At the r2SCAN level, PtIr7Rh2 (P-1) shows a formation energy of 0.01 eV per atom.